tetragonal Cu₆GaO₈ (#139), substitutional Au on the Cu site (AuCu), 1 in 12 by r2SCAN+rVV10 -> DOS near EF (about ±0.4 eV) 0.418 states/eV per atom
Nb₃Mo₂Ru, (010)-oriented film, about 14 Å thick ({110} on the underlying cubic axes), with Co for the outermost Ru by HSE -> DOS near EF (about ±0.2 eV) 0.508 states/eV per atom, spin polarization around the Fermi energy -5.48 %
tetragonal LaY₂In₉ (#123) by SCAN+rVV10 -> DOS near EF (about ±0.4 eV) 0.421 states/eV per atom
cubic MgTaIrZn (#216), (110) surface, 4.4 Å film by DFT-LDA (remark: doubtful) -> electron work function 4.2 eV
gamma-InSe (R3m), Br substituting for Se (site 1 of 2), 1 in 14 by r2SCAN+D3(BJ) -> cell length a 4.047 angstrom, cell parameter along the c axis 25.27 angstrom, average distance from the dopant site to its 3 nearest neighbors 2.837 angstrom, relative change in volume per atom 1.127 %
orthorhombic LaNi₂GeN (#63), (100) surface, 7.3 Å film by HSE -> calculated band gap 0.0 eV
rhombohedral MgCd₃SeTe₃ (#160), neutral Se-on-Te antisite defect (SeTe) (site 1 of 3), 32-atom cell, from the pure elements by GGA-PBEsol -> formation enthalpy -0.4 eV
Li2CaHfF8 (I-4), Zn substituting for Li (site 2 of 2), 1 in 4 by HSE -> substitution energy E_sub 5.1 eV
monoclinic Ti₃Ni₄Ge₂Si₂ (#12), substitutional Pd on the Ni site (PdNi), 1 in 12 by HSEsol -> calculated electronic gap between occupied and empty levels 0.000 eV
C11b MoGe₂, substitutional Au on the Ge site (AuGe), 1 in 18 by HSE -> substitution energy E_sub 2.4 eV
La₅ScZn₄, (110)-oriented film, about 8 Å thick, with Cu for the outermost Zn by HSE -> calculated band gap 0.0 eV
PtS2 (Pbca), sheet, 3 layers by TPSS -> electron affinity (EA) 3.8 eV
monoclinic Co₃Ni₈ (#12), (100) surface, 7.5 Å film by GGA-PBEsol -> net magnetic moment μ 1.0 μB/atom
hexagonal Nb₂Co₃Al (#194) by r²SCAN -> compression modulus 222 GPa
Mg3Zr4 (I4/mmm), (001) surface, 16.9 Å film by DFT-LDA (remark: doubtful: it includes the strain energy of another functional's geometry) -> surface energy per unit area 0.9 J/m^2
Cu5Sb, (010) film, about 8 Å thick, with Pb for the outermost Sb by HSE -> electron work function 4.3 eV